Formula  Space group  Case  Functional  Remark  Result
As1 Ba1 F1 Zn1  P4/nmm  -  HSE06  -  calculated band gap 1.02 eV
Al3 Bi2 Te1  I4/mmm  -  Meep, on r²SCAN  -  wire grid polariser extinction ratio (ER) at 193 nm 12.3 dB; TM transmittance of the wire grid at 193 nm 30 %
Sn(SeO4)2  C2/c  temperature: 300, mass of: Se, mass: 32.1  Boltzmann equation in r²SCAN+rVV10, with Se's mass set to 32.1  -  Tr(κph)/3 at room temperature from the phonon Boltzmann equation at the r2SCAN level, with one atomic species assigned a different mass 1.94 W/(m K); r2SCAN Boltzmann-transport lattice thermal conductivity κl along the best-conducting direction at room temperature after mass substitution on one element 3.66 W/(m K); smallest principal component of the lattice thermal conductivity tensor at room temperature from the Boltzmann transport equation with r²SCAN and a modified mass for one element 0.88 W/(m K); lattice thermal conductivity anisotropy κ_max/κ_min at room temperature with one element's mass changed (BTE, r2SCAN) 4.15; isotopically pure average lattice thermal conductivity at room temperature (r2SCAN, BTE, one element's mass changed) 1.95 W/(m K); average frequency-normalised phonon broadening at room temperature from Boltzmann transport in r2SCAN with a modified mass for one element 2.57 %
Ge1 O5 Sc2(310) surface  C2/c  -  r²SCAN+rVV10  -  specific surface energy 1.29 J/m2
O2 Sc1 Y1  R-3m  -  Meep, on r²SCAN  -  dense-line contrast of the mask 99.9 %; mask's best-focus shift between two pitches 13.9 nm
Mo1 N2 Y1  Pnma  -  Boltzmann equation in r²SCAN  without scattering by electrons; metallic, and in good metals electrons carry most of the heat; the lattice part leaves out scattering by electrons, so may be too high  lattice thermal conductivity anisotropy κ_max/κ_min at room temperature (r2SCAN) 1.76; lattice thermal conductivity along the least conductive direction at room temperature (r2SCAN) 18.67 W/(m K); average κL at room temperature (BTE, r2SCAN) 24.25 W/(m K)
kesterite Ag2ZnGeS4  I-4  -  derived from AMSET without the carriers' screening of phonons (r²SCAN's bands fitted to HSE06's, with spin-orbit coupling), and from the phonons' Boltzmann equation (r²SCAN)  -  ZT_max (n-type, T = 600 K, κph scaled from 300 K) 0.511
Cu1 La1 S1 Te1(11-1) surface  P2_1/c  -  r2SCAN  -  specific surface energy 0.49 J/m2